LiGaC (F-43m) / r²SCAN / hole mass (harmonic mean over directions): 0.277 m_e
AgRbAsCl6 (C2, no. 5) / LDA (remark: doubtful: it includes the strain energy of another functional's geometry) / formation energy: -0.99 eV/atom
Zn3Al (C2/m), +2% biaxial strain in the (010) plane, other dimensions held / optB88-vdW / calculated band gap: 0.00 eV
β-cristobalite SiO2 (I-42d), +2.4% shear strain between [110] and [001] / r²SCAN (remark: doubtful: two programs disagree under PBEsol) / lattice thermal conductivity across the c axis at 300 K: 11.38 W/(m K) / lattice thermal conductivity along the c axis at 300 K: 10.43 W/(m K) / mean lattice thermal conductivity at 300 K with a single isotope of each element: 11.08 W/(m K) [measured: unstrained SiO2 (quartz, P3121): thermal conductivity = 13 W/(m K) (single crystal, along c, approximate value); unstrained SiO2 (α-quartz, P3121): thermal conductivity = 6.5 W/(m K) (single crystal, in the basal plane)]
SnBePbMgTe4 (P2/m, no. 10) / optB88-vdW (remark: doubtful: it includes the strain energy of another functional's geometry) / formation energy: -0.32 eV/atom
RbFeF6 (R-3m) / PBEsol / elastic constant C44: 4.10 GPa / largest spin moment on one atom: 2.239 μB / Poisson's ratio (Hill average): 0.313 / longitudinal speed of sound in a polycrystal: 2.659 km/s / transverse speed of sound in a polycrystal: 1.387 km/s / elastic Debye temperature: 185.3 K
Sc2LaNC2 (P-3m1, no. 164), on the lattice of LaSc2NO2 / PBEsol / lowest optical phonon at the zone centre (negative if imaginary): 110.9 cm⁻¹
SnV5 (Cmmm, no. 65) / PET-MAD-S 1.6 (machine-learned potential) / shear modulus (Hill average): 66.20 GPa / Young's modulus (Hill average): 176.0 GPa / Poisson's ratio (Hill average): 0.330 / longitudinal speed of sound in a polycrystal: 6.048 km/s / transverse speed of sound in a polycrystal: 3.050 km/s / elastic Debye temperature: 417.3 K